compound  system  method  remark  total energy with respect to AbbA BcA stacking [meV per unit cell]  interlayer spacing d (between the facing atomic planes) [Å]
parallel bilayer of CdI2-type ZnBr2 on GaSe midway between AbbA BcA and AbbA CaB stacking  anion positions in capital letters, lowest plane first, strained to remove the lattice mismatch  optB86b-vdW  not checked against measurements; sensitive to the choice of valence shells  13.12  3.363